B-Ta₂O₅, missing oxygen atom (V_O), site 8f at 0.11 0.45 0.97, in the growth that favours it most by r2SCAN with HSE06 band edges (remark: further charges may be stable) -> charge-state +2 formation energy (E_F at the VB maximum) -5.88 eV, charge-state +1 formation energy (E_F at the VB maximum) -2.04 eV, charge-state 0 formation energy (E_F at the VB maximum) 2.29 eV